We ran GGA-PBEsol on a copper-on-chromium substitution in cubic WCr$_4$Ga (space group F-43m) (1 in 16) and found that its density of states within about 0.4 eV of the Fermi level is 0.739 states/eV per atom. When a (11-20)-oriented rhombohedral ordered Cd$_{0.25}$Zn$_{0.75}$Te surface (space group R3m) (4.4 Å film) is calculated with HISS, the electron affinity is 2.81 eV. We ran PET-OMat-S (machine-learned potential) on tetragonal CoPt$_3$ (space group P4/mmm) and found that its lowest optical phonon at the zone centre (negative if imaginary) is 77.57 cm⁻¹. We ran r²SCAN on a cadmium-on-silver substitution (next to 3 La and 6 Mg) in trigonal MgLaAg (space group P31m) (1 in 9) and found that its substitution energy is 0.00 eV. We ran GGA-PBEsol on a zinc-on-cadmium substitution in tetragonal CdF$_2$ (space group P4$_2$/mnm) (1 in 8) and found that its calculated widest gap near the Fermi level is 2.788 eV and its calculated gap between filled and empty levels is 2.788 eV. As measured, undoped CdF2 (cubic fluorite, Fm-3m) has a band gap of 8.0 eV. We ran r²SCAN on a (11-20)-oriented trigonal SrAu$_2$Ga$_2$Sn surface (space group P-3m1) (9.0 Å film) and found that its surface energy is 0.64 J/m². When B2 VRu is calculated with PBEsol+SOC, the density of states within about 0.4 eV of the Fermi level is 1.631 states/eV per atom. We ran r²SCAN on a (100)-oriented monoclinic Co$_3$Pt$_2$Ni$_4$ surface (space group C2/m) (11.4 Å film) and found that its magnetic moment is 1.10 μB per atom. When B substituting for C (site 3 of 3) in TaNbW2C3 (space group R3m) (1 in 12) is calculated with GGA-PBEsol, the density of states within about 0.4 eV of the Fermi level is 0.421 states/eV per atom. We ran r2SCAN+D3(BJ) on a (110)-oriented orthorhombic ZrGe surface (space group Pnma) (6.8 Å film) and found that its density of states within about 0.2 eV of the Fermi level is 0.597 states/eV per atom. We ran r2SCAN+D3(BJ) on a neutral tungsten-site vacancy (6-fold site) in triclinic Ta$_2$W$_2$S$_7$Te (space group P1) (24-atom cell, from the pure elements) (remark: doubtful: the cell, or its vacuum, may be too small for this result) and found that its formation energy is 4.78 eV. When a (110)-oriented cubic KBaHgSb surface (space group F-43m) (8.7 Å film) is calculated with HSE, the electron affinity is 2.47 eV.